Simulation summary

Calculations on Te substituting for Ge at the (111) coherent twin boundary in Ge (Fd3̄m) (charge 0, relative to its site in the bulk) with r²SCAN (VASP) (remark: not checked against measurements; the reference site may not be converged; the charge may not stay on the guest; a lower structure may be missing) yield an E_site at d = 1.2 Å from the fault center (hexagonal layer) of -0.121 eV, an E_seg (cubic stacking, 2.1 Å from the fault midplane) of -0.271 eV, an E_seg (cubic stacking, 4.5 Å from the fault midplane) of 0.054 eV and an E_seg (cubic stacking, 5.3 Å from the fault midplane) of 0.039 eV.
With HSE06 on r²SCAN geometries (VASP), we obtain for interstitial He at the (5,3) triple Shockley stacking fault on the (0001) plane of SiC (P6₃mc) (4H polytype, Zhdanov numbers counted towards the Si face, charge 0, relative to its lowest site in the bulk) (remark: not checked against measurements) a relative energy of the site coordinated by 4 Si, 0.3 Å from the fault centre towards the anion-terminated face of 0.569 eV and a defect site energy at a distance of 2.4 Å from the central plane of the fault in the cation-face direction (coordination: 3 Si, 3 C) of -0.003 eV.
Calculations on Ge on P's site at the antiphase boundary on (110) in GaP (F-43m) (after sliding sideways from the ideal structure, charge -1, relative to its site in the bulk) with PBEsol on rescaled r²SCAN geometries (VASP) (remark: not checked against measurements; the reference site may not be converged) yield an E_seg (1.0 Å from the fault midplane, coordinated by 1 P + 3 Ga) of -0.346 eV and an E_site at d = 2.9 Å from the fault center (next to 4 Ga) of 0.082 eV.
Calculations on Te substituting for Si at the (111) coherent twin boundary in Si (Fd3̄m) (charge 0, relative to its site in the bulk) with PBEsol on rescaled r²SCAN geometries (VASP) (remark: not checked against measurements) yield an E_site at d = 1.2 Å from the fault center (hexagonal layer) of 0.004 eV and an E_seg (cubic stacking, 2.0 Å from the fault midplane) of -0.108 eV.
With HSE06 on r²SCAN geometries (VASP), we obtain for Be substituting for Ga at an intrinsic stacking fault (ISF) on (111) in GaAs (F4̄3m) (charge -1, relative to its site in the bulk on the polar fault's lower-energy side) (remark: not checked against measurements; uncertain by about 0.005 eV from the potential step across the fault) a segregation energy in a hexagonally stacked layer 0.4 Å from the fault centre towards the cation face of 0.038 eV, a site energy at 2.9 Å from the fault center toward the anion face (hexagonal stacking) of 0.025 eV and an E_seg (cubic stacking, 3.7 Å from the fault midplane toward the cation face) of 0.015 eV.